First-principles data

Compound	Space group	Method	Result
V3ReOs4Si	R-3, No. 148	r2SCAN	calculated band-gap energy 0.00 eV
CuAu2O4	P4/m, No. 83	r2SCAN	volume 14.9 Å³ per atom